Crystal	Space group	Case	Functional	Theoretical E_gap [eV]
RhAsP	P21/c	(010) surface, 11.8 Å film	DFT-HSE06	0.3